First-principles data

We ran r2SCAN+rVV10 on R-3m As(0001) on R-3c GaF3(0001) (remark: this method failed a lab check: work of separation) and found that its work of interfacial separation is 0.21 J/m^2. We ran r2SCAN+rVV10 on Pn3̄m SiC₂N₄(111) covered by Fm3̄m rubidium oxide (111) and found that its work of interfacial separation is 1.22 J/m^2. We ran r2SCAN+rVV10 on C2/c niobium pentoxide (111) covered by Fd3̄m silicon(111) and found that its work of interfacial separation is 1.63 J/m^2 and its interfacial dipole energy is 0.00 eV. When Fm-3m TaN(100) on Fdd2 Ba3P4(100) is calculated with r2SCAN+rVV10 (remark: this method failed a lab check: work of separation), the work of interfacial separation is 1.01 J/m^2. We ran r2SCAN+rVV10 on I4₁/a calcium tungstate (112) covered by P6₃/mmc copper(II) sulfide (0001) (remark: this method failed a lab check: work of separation) and found that its work of interfacial separation is 0.40 J/m^2. When Fdd2 Sr₃P₄(100) covered by P6₃/mmc BaAgSb(112̄0) is calculated with r2SCAN+rVV10, the work of interfacial separation is 0.68 J/m^2 and the interfacial dipole energy is 0.06 eV. We ran r2SCAN+rVV10 on R3m barium titanate (112̄0) covered by P4̄3m copper vanadium selenide (110) and found that its work of interfacial separation is 0.70 J/m^2 and its interfacial dipole energy is 1.82 eV. When F4̄3m beryllium sulfide (110) covered by Cc bismuth scandate (010) is calculated with r2SCAN+rVV10, the work of interfacial separation is 1.41 J/m^2 and the interfacial dipole energy is -1.94 eV. We ran r2SCAN+rVV10 on Im3̄ cobalt triantimonide (110) covered by I4/mcm titanium diantimonide (101) (remark: this method failed a lab check: work of separation) and found that its work of interfacial separation is 1.25 J/m^2. When I4₁md niobium arsenide (001) covered by Fm3̄m terbium arsenide (100) is calculated with r2SCAN+rVV10 (remark: the work of separation and contact potential missed their lab checks), the work of interfacial separation is 0.69 J/m^2, the shortest film–substrate distance is 2.97 angstrom and the work function of TbAs minus that of NbAs is -0.46 eV. We ran r2SCAN+rVV10 on F-43m BAs(110) on Fd-3m Si(111) and found that its work of interfacial separation is 1.86 J/m^2 and its interfacial dipole energy is 0.08 eV. When the interface between cadmium(0001) and lithium tantalate (112̄0) is calculated with r2SCAN+rVV10 (remark: this method failed a lab check: a work of adhesion's change between two substrates), the work of separation (WoS) is 0.40 J/m^2, the work of adhesion (capped at twice the metal surface energy) is 0.40 J/m^2 and the contact angle is 98 degrees. When R3c zinc metastannate (112̄0) covered by I4₁md niobium arsenide (001) is calculated with r2SCAN+rVV10 (remark: this method failed a lab check: work of separation), the work of interfacial separation is 1.91 J/m^2. When the interface between titanium aluminide (101) and lithium tantalate (112̄0) is calculated with r2SCAN+rVV10 (remark: this method failed its lab check), the work of separation (WoS) is 2.08 J/m^2, the work of adhesion (capped at twice the metal surface energy) is 2.08 J/m^2 and the contact angle is 89 degrees. When I4/mcm diiron boride (101) covered by I4₁md niobium phosphide (001) is calculated with r2SCAN+rVV10 (remark: the work of separation and contact potential missed their lab checks), the work of interfacial separation is 3.31 J/m^2 and the work function of NbP minus that of Fe₂B is 0.36 eV. We ran r2SCAN+rVV10 on C2/m Ni₃Sn₄(100) covered by Fd3̄m LaRu₂(100) and found that its work of interfacial separation is 2.93 J/m^2 and its work function of LaRu₂ minus that of Ni₃Sn₄ is -0.72 eV. When Fd3̄m MgCu₂(111) covered by P6₃/mmc AuSn(0001) is calculated with r2SCAN+rVV10 (remark: the work of separation and contact potential missed their lab checks), the work of interfacial separation is 2.15 J/m^2 and the work function of AuSn minus that of MgCu₂ is -0.51 eV. We ran r2SCAN+rVV10 on the interface between rhodium(111) and dimolybdenum carbide (101) (remark: this method failed its lab check) and found that its work of separation (WoS) is 4.36 J/m^2, its work of adhesion (capped at twice the metal surface energy) is 4.36 J/m^2 and its contact angle is 51 degrees. We ran r2SCAN+rVV10 on R3m indium monoselenide (0001) covered by P2₁/m niobium triselenide (001) (remark: this method failed a lab check: work of separation) and found that its work of interfacial separation is 0.26 J/m^2. We ran r2SCAN+rVV10 on R3̄m CuRhO₂(101̄4) covered by Pnnm Pd₂B(110) (remark: this method failed a lab check: work of separation) and found that its work of interfacial separation is 3.03 J/m^2. When P4₂/mbc palladium(II) selenide (110) covered by Pnma strontium metavanadate (101) is calculated with r2SCAN+rVV10, the work of interfacial separation is 0.33 J/m^2, the shortest film–substrate distance is 3.15 angstrom and the interfacial dipole energy is 0.69 eV. When P63/mmc RhTe(10-10) on Ima2 Sr2In2O5(100) is calculated with r2SCAN+rVV10 (remark: this method failed a lab check: work of separation), the work of interfacial separation is 0.84 J/m^2. We ran r2SCAN+rVV10 on Cmcm BaPd(010) on 4H SiC(0001)A (remark: this method failed a lab check: work of separation) and found that its work of interfacial separation is 1.75 J/m^2. When R3̄m AgScO₂(112̄0) covered by Cc gallium(III) sulfide (010) is calculated with r2SCAN+rVV10, the work of interfacial separation is 0.68 J/m^2 and the interfacial dipole energy is 2.72 eV. When C2/m bismuth diselenide (100) covered by I4̄ trinickel phosphide (110) is calculated with r2SCAN+rVV10 (remark: this method failed a lab check: work of separation), the work of interfacial separation is 1.56 J/m^2. We ran r2SCAN+rVV10 on the interface between tin(100) and titanium carbide (110) and found that its work of separation (WoS) is 1.82 J/m^2. When Pn3̄m cuprous oxide (110) covered by Im3̄m molybdenum(110) is calculated with r2SCAN+rVV10 (remark: this method failed a lab check: work of separation), the work of interfacial separation is 2.75 J/m^2. We ran r2SCAN+rVV10 on P41212 TeO2(101) on Pn-3m SiC2N4(100) and found that its work of interfacial separation is 0.46 J/m^2 and its interfacial dipole energy is -0.74 eV. When I4̄2d silica(100) covered by Fd3̄m YRh₂(100) is calculated with r2SCAN+rVV10 (remark: this method failed a lab check: work of separation), the work of interfacial separation is 1.89 J/m^2. When the interface between niobium(110) and α-silicon nitride-structured silicon nitride (101̄0) is calculated with r2SCAN+rVV10 (remark: this method failed its lab check), the work of separation (WoS) is 3.09 J/m^2, the work of adhesion (capped at twice the metal surface energy) is 3.09 J/m^2 and the contact angle is 75 degrees. We ran r2SCAN+rVV10 on I41md NbP(001) on P63/mmc PtSn(10-10) (remark: the work of separation and contact potential missed their lab checks) and found that its work of interfacial separation is 1.45 J/m^2 and its work function of NbP minus that of PtSn is 0.09 eV. When I4̄2d silica(110) covered by I4/mmm Ca₄As₂O(001) is calculated with r2SCAN+rVV10, the work of interfacial separation is 0.50 J/m^2 and the interfacial dipole energy is -1.53 eV.